DFT results

* amorphous In-Zn mixed oxide with a molar In-to-Zn ratio of 1:1, O atom (bonded to 2 In and 2 Zn; 3.85 Å from the defect) at interstitial H (charge -1; as H on metal; nearest metals Zn at 1.7 Å, In at 1.8 Å, Zn at 2.5 Å, In at 2.8 Å and Zn at 3.3 Å): r²SCAN (remark: such values missed their lab check; a learned potential made the glass; usually not the lowest form at this charge) ¹⁷O quadrupole coupling constant (C_Q) -2.54 MHz, electric field gradient asymmetry parameter 0.21
* otherwise H-passivated (110) surface of Si, band of the Si-H stretch of SiH bonded to three Si (2 modes per cell) at the reacting site after the step SiH2Cl* → SiH* + HCl(g) (at two bonded surface atoms (Si-SiH2Cl and Si-H)), cell area 1.3 nm²: r2SCAN+rVV10 (remark: the product may have lower forms) minimum harmonic wavenumber among the band's modes 2138 cm⁻¹, highest harmonic normal-mode frequency within the band 2167 cm⁻¹
* diamond-cubic germanium, substitutional Bi, charge state +1, free-carrier scattering neglected, defect concentration 1 × 10²⁰ cm⁻³: r2SCAN + T-matrix and Boltzmann transport (remark: this method missed its lab check on dopants that give free carriers) lattice thermal conductivity at 300 K with a boundary scattering length of 20 nm 6.86 W/m·K, lattice thermal conductivity at 300 K with a boundary scattering length of 100 nm 13.0 W/m·K, lattice thermal conductivity at 300 K with a boundary scattering length of 1000 nm 20.8 W/m·K
* substitutional N at the O site in a-InGaZnO with In:Ga:Zn = 1:1:4, parent site O, CN = 3: Ga (1.82 Å), Zn (1.89 Å), Zn (1.92 Å): r²SCAN (remark: a learned potential made the glass; not checked against measurements, and a related check on crystals missed; the RPA puts such levels lower in energy; one site in one model; in a larger cell the conduction band may take its electrons) E_CBM - E(+/-) 0.59 eV